3C-SiC (F-43m) (-1.6% uniaxial strain along [110]) was studied in optB88-vdW, where its hole conductivity effective mass (directional harmonic mean) equals 0.515 m_0, its strain energy equals 3.975 meV atom⁻¹ and its uniaxial tensile stress (negative in compression) equals -7.715 GPa. Experimentally, unstrained SiC (3C, F-43m) has a hole mass of 0.45 m_e.